Simulation summary

amorphous phase of InGaZnO4 (3 K/ps quench), Zn atom (bonded to 4 O; 3.31 Å from the defect) at an O vacancy (charge 0; the missing O was bonded to 1 In, 1 Ga and 2 Zn; nearest metals Zn at 1.4 Å, Zn at 1.7 Å, In at 2.3 Å, Ga at 2.7 Å and Ga at 3.1 Å) by LAK on r²SCAN geometries (remark: such values missed their lab check; a learned potential made the glass; includes a lasting rearrangement of the glass) -> ⁶⁷Zn NQCC (C_Q) -27.2 MHz